Simulation summary

[PET-OMAD-S (machine-learned potential)] Pt3 Se4 Te2, 2D form: E_f = -0.33 eV atom⁻¹
[rSCAN] Ca2 O6 Sn1 Ti1 (space group P4/mmm, #123) (remark: doubtful: it includes the strain energy of another functional's geometry): E_f = -2.85 eV atom⁻¹
[PBE+D3(BJ)] CdZnAsPS6 (space group P1): E_f = -0.41 eV atom⁻¹
[PBEsol] FeAsS (space group P21/c): E_f = -0.60 eV atom⁻¹
[vdW-DF-cx] Hf1 S2 Te1 (space group P2_1/m, #11) (remark: doubtful: it includes the strain energy of another functional's geometry): E_f = -1.19 eV atom⁻¹
[LDA] ordered Ta1.5Nb1.5W (space group Pmmm, #47): E_f = -0.03 eV atom⁻¹
[r2SCAN] Sn9Si7 (space group Cmm2) (remark: doubtful: it includes the strain energy of another functional's geometry): E_f = 0.15 eV atom⁻¹
[rev-vdW-DF2] orthorhombic PbO, 2D form, 1 monolayer (remark: doubtful: it includes the strain energy of another functional's geometry): E_f = -1.22 eV atom⁻¹
[PBE] ordered Sn0.25Si0.75 (space group P3m1, #156): E_f = 0.15 eV atom⁻¹
[PBE+D3(BJ)] Cd1 Mg1 O6 Zn4 (space group R3, #146) (remark: doubtful: it includes the strain energy of another functional's geometry): E_f = -1.54 eV atom⁻¹
[LDA] Li1 Sb1 Se2 (space group Cm, #8): E_f = -0.64 eV atom⁻¹
[PBE] K2 O1 (space group P-3, #147): E_f = -0.95 eV atom⁻¹ [experimental value: K2 O1 (anti-fluorite, Fm-3m): formation enthalpy = -86.4 kcal/mol (298 K)]
[PBEsol] Cd1 Mg1 O4 Zn2 (space group P3m1, #156): E_f = -1.63 eV atom⁻¹
[PBE+D3(BJ)] beta-GaSe, 2D form, 1 monolayer: E_f = -0.51 eV atom⁻¹
[PBE+D3(BJ)] LaYO2I2 (space group Imma): E_f = -2.98 eV atom⁻¹
[PBE] Cd1 In1 O4 Sc1 (space group R3m, #160): E_f = -2.05 eV atom⁻¹